Simulation summary

FeRhCo2 (space group I-4m2), Mn-on-Rh substitution (MnRh), 1/8 substitution; SevenNet-l3i5 (machine-learned potential); substitution energy: -0.72 eV
Ti2Mn3Te4 (space group Cm); r2SCAN (remark: doubtful); density of states within about 0.4 eV of the Fermi energy: 0.448 states/eV per atom; electron spin polarization in an energy window around EF: -6.10 %; highest spin moment of any atom: 3.684 μ_B
ScPt5P (space group P4/mmm); optB88-vdW; density of states within about 0.4 eV of the Fermi energy: 0.241 states/eV per atom
Bi3InSb2Te9, neutral Te vacancy defect (VTe) (site 7 of 9) in a sheet, 30-atom supercell, referenced to the pure elements; SevenNet-l3i5 (machine-learned potential); formation energy E_f: 0.79 eV
Zr2TaSe5Te (space group P1), neutral Se vacancy defect (VSe) (site 4 of 5), 36-atom simulation cell; rVV10; density of states within about 0.4 eV of the Fermi energy: 0.416 states/eV per atom
kieserite-type H2NiSeO5, neutral O vacancy defect (VO) (next to 2 H), 36-atom supercell, referenced to the pure elements; HSE06 (remark: doubtful: it includes the strain energy of another functional's geometry); formation energy E_f: 4.16 eV
HfNi4Al3 (space group R-3m), Ga-on-Al substitution (GaAl) (8-fold site), 1/12 substitution; r²SCAN+rVV10+SOC; substitution energy: 0.62 eV
Zr10Mo10BC14 (space group P1); LDA; density of states within about 0.4 eV of the Fermi energy: 0.455 states/eV per atom
RuNi3Si4 (space group R3), Bi-on-Si substitution (BiSi) (next to 6 Ni, 1 Ru and 6 Si), 1/16 substitution; PBEsol; density of states within about 0.4 eV of the Fermi energy: 0.346 states/eV per atom
ordered TiTa0.5Nb0.5N2 (space group I4/mmm), S-on-N substitution (SN) (next to 1 Nb, 1 Ta and 4 Ti), 1/20 substitution; r2SCAN (remark: doubtful); substitution energy: 2.34 eV
LaPdNi3B (space group P6/mmm); r²SCAN+rVV10+SOC; density of states within about 0.4 eV of the Fermi energy: 0.442 states/eV per atom
In3Ga3STe5 (space group Cm), nanosheet, N = 2 layers; r²SCAN+D3(BJ) (remark: doubtful); EA: 3.95 eV
Zr2IrPt3Si4 (space group P-4m2), neutral Pt-on-Ir antisite, 40-atom cell, from the pure elements; HSE06 (remark: doubtful: it includes the strain energy of another functional's geometry); formation energy E_f: 0.54 eV
ordered Mg0.2Cd0.6Zn0.2Te (space group Cm), neutral antisite Zn on the Te sublattice (ZnTe) (next to 3 Cd and 1 Zn), 30-atom supercell, referenced to the pure elements; PET-OMat-S+D3(BJ) (machine-learned potential); formation energy E_f: 3.09 eV
Lu4PdPt3Si4 (space group C2); PET-MAD-S 1.6 (machine-learned potential); volume per atom: 18.9 A^3/atom
Rb2Cu2TiTe4 (space group C222), Mn substituting for Cu (site 2 of 2), 1 in 8; PBEsol; substitution energy: 0.65 eV
CsRbVF2Br4 (space group I-4m2); HSE06; volume per atom: 33.0 A^3/atom
HfTa5W6 (space group Immm), (001) surface, 13.7 Å film; HSE06 (remark: doubtful: it includes the strain energy of another functional's geometry); surface energy σ: 3.18 J/m²
Sr2Ti3O8 (space group C2/m), In-on-Ti substitution (InTi) (site 2 of 2), 1/6 substitution; PET-OMat-S+D3(BJ) (machine-learned potential); substitution energy: 6.43 eV
NaSrRhF6 (space group P312), La-on-Sr substitution (LaSr), 25% La-doped; r²SCAN+rVV10; total spin moment ms of the cell: 1 μ_B; highest spin moment of any atom: 0.388 μ_B
Ti6Ni2N (space group C2/m); PBEsol; density of states within about 0.2 eV of the Fermi energy: 0.857 states/eV per atom
ordered Ta0.5Nb0.5Au2 (space group Cmmm); HSE06; volume per atom: 17.1 A^3/atom
Ni5Ga2Sb (space group I4/mmm), (100) surface, 9.3 Å thin film; HSE06; E_vac − EF: 4.70 eV
Na2HgBr4 (space group Cmmm); LDA; calculated max. energy gap near EF: 1.840 eV; calculated occupied-unoccupied gap: 1.840 eV